Computed values

InGaSb2 in P3m1, on the lattice of InAlSb2; PET-OMat-S (machine-learned potential); elastic constant C44 17.96 GPa; Poisson's ratio (Hill average) 0.274; longitudinal speed of sound in a polycrystal 3.559 km/s; transverse speed of sound in a polycrystal 1.985 km/s; elastic Debye temperature 204.5 K
PbMg in P4/mmm, tetragonal; DFT-LDA; volume 24.6 Å³ per atom
WTi3Si4 in Pmm2; DFT (PBEsol); volume 14.5 Å³ per atom
LuTe in Fm-3m, cubic, on the lattice of LuSe; DFT (PBE); mean distance to the nearest neighbour 2.815 Å; mean distance from the Te site to its 6 nearest neighbours 2.815 Å
Fe2Th in Fd-3m, cubic, on the lattice of ThOs2; DFT-LDA; density of states within about 0.2 eV of the Fermi level 1.323 states/eV per atom; spin polarisation near the Fermi level -61.01 %; largest spin moment on one atom 1.892 μB
ZnGaS2Cl in P2/m, at 1.5 GPa; DFT (PBE); longest distance from Cl to its first shell of neighbours 2.665 Å; change in volume -3.696 %
Sn2Zr2S5Se3 in Pm, monoclinic; r2SCAN+D3(BJ); lattice constant a 6.521 Å; lattice constant b 3.708 Å; lattice constant c 12.08 Å; density 4.645 g/cm³; mean distance to the nearest neighbour 2.584 Å; β of the conventional cell 91.49 °
BN in P6_3/mmc, hexagonal, -1% biaxial strain in the (0001) plane; DFT-LDA (remark: doubtful); hole mass (harmonic mean over directions) 1.087 m_e
In2GaAlSb4 in P3m1, -2.4% biaxial strain in the (0001) plane; DFT (PBEsol); lattice constant a 4.356 Å; lattice constant c 14.89 Å; density 5.519 g/cm³; mean distance to the nearest neighbour 2.690 Å; shortest distance from Ga to its first shell of neighbours 2.645 Å; longest distance from Ga to its first shell of neighbours 2.661 Å
rhombohedral GeTe, +2% biaxial strain in the (0001) plane, other dimensions held; GW (G₀W₀@PBE); theoretical band gap 0.61 eV [expt.: unstrained GeTe (R3m): optical gap = 0.8 eV (crystalline, approximate absorption edge, probably Burstein-shifted above the true gap)]
Ni2Al3 in R-3m, rhombohedral, +2% biaxial strain in the (11-20) plane; DFT-LDA; theoretical band gap 0.00 eV
ordered Mg0.5Zn0.5O in R-3m, rhombohedral, -2% uniaxial strain along [0001]; HSE06@PBE; theoretical band gap 4.58 eV [expt.: Mg0.5Zn0.5O (alloy): band gap = 4.5 eV (film, metastable solid solution)]